Computed values

## Bi2 P1 Sb1 Sn2 Zn2 (space group P1)
DFT-r2SCAN results
remark: doubtful: it includes the strain energy of another functional's geometry
mixing enthalpy with respect to C2 Zn2Sn2PSb3 and C2 Zn2Sn2PBi3: -0.854 meV atom⁻¹

## Zn2Sn2PBiSb2 (space group C2)
vdW-DF3-opt1 results
remark: doubtful: it includes the strain energy of another functional's geometry
mixing enthalpy with respect to C2 Zn2Sn2PSb3 and C2 Zn2Sn2PBi3: -2.146 meV atom⁻¹